* Ti6CdLi2C3 (Cm, no. 8): DFT-PBEsol mixing energy relative to LiTi2C and CdTi2C in the R3m structure -25.79 meV per atom, VRH Poisson's ratio 0.365, vL (polycrystal) 5.383 km/s, transverse acoustic velocity vT in polycrystalline form 2.482 km/s, elastic Debye temperature θD 341.0 K